Computed values

NbCr<sub>4</sub>Mo<sub>2</sub> [R-3m] | DFT (PBEsol) | calculated band-gap energy 0.00 eV
In<sub>6</sub>AlSb<sub>7</sub> [R3m], under uniaxial strain of -1% in the [0001] direction | r2SCAN meta-GGA | average volume per atom 34.2 A^3/atom
Sc<sub>4</sub>CAs<sub>2</sub> [I4/mmm] | PET-OMat-S (machine-learned potential) | average volume per atom 18.8 A^3/atom
HfTi<sub>2</sub>Cu<sub>4</sub>Si<sub>4</sub> [Imm2], under biaxial strain of -0.5% in the (010) plane | r2SCAN meta-GGA | a 3.813 angstrom | lattice parameter b 6.310 angstrom | c-axis lattice parameter 12.63 angstrom | ρ 7.001 g/cm^3 | average nearest-neighbour interatomic distance 2.409 angstrom | smallest first-neighbour distance of copper 2.260 angstrom